Calculations on CuIn$_{3}$P$_{2}$S$_{2}$ (P-4m2) with hybrid DFT (HSE06) yield a θ$_{D}$ from elastic constants of 296.8 K.
With DFT-PBEsol, we obtain for KCaClBr$_{2}$ (Cmcm) a θ$_{D}$ from elastic constants of 203.0 K.
With DFT-PBEsol, we obtain for Ca2MgRu2 (Immm) a θ$_{D}$ from elastic constants of 310.0 K.
With PET-OMAD-S (machine-learned potential), we obtain for In3AlAs2Sb2 (Fmm2) a θ$_{D}$ from elastic constants of 221.5 K.
With DFT-PBEsol, we obtain for Rb2Ca2PAs (P4mm) a θ$_{D}$ from elastic constants of 207.1 K.
With DFT-PBEsol, we obtain for BaPtAs$_{2}$O$_{8}$ (C2/m) a θ$_{D}$ from elastic constants of 308.5 K.
Calculations on OsB (P-6m2) with DFT-PBEsol yield a θ$_{D}$ from elastic constants of 567.2 K.
Calculations on BaSrAlTaO$_{6}$ (F-43m) with vdW-DF-C09 yield a θ$_{D}$ from elastic constants of 576.9 K.